DFT results

InGaZnO4 in a low-density amorphous state at 4.75 g/cm³, Zn atom (bonded to 4 O; 2.81 Å from the defect) at an O vacancy (charge +2; the missing O was bonded to 2 In and 1 Zn; nearest metals Zn at 2.4 Å, Zn at 2.8 Å, In at 2.9 Å, Ga at 3.9 Å and Zn at 4.0 Å) by HSE06 on r²SCAN geometries (remark: such values missed their lab check; a learned potential made the glass; includes a lasting rearrangement of the glass) -> ⁶⁷Zn quadrupolar coupling constant C_Q 25.1 MHz